Calculated properties

| formula | space group | case | theory | average DOS within approximately ±0.2 eV of the Fermi level [states/eV per atom] |
|---|---|---|---|---|
| Sr3Au2Sn2 | C2/m | (0 0 1)-oriented surface, slab thickness = 15.1 Å | PBEsol | 0.824 |
| HfTaSi | - | (001) slab, thickness ≈ 7 Å, indices referred to the ordered cell, Nb substituted for the outermost Hf | r2SCAN | 0.485 |